First-principles data

r2SCAN predicts that the (10-11) surface of Mo4GaAlC2 (P-6m2) has a surface energy per unit area of 2.04 J m-2.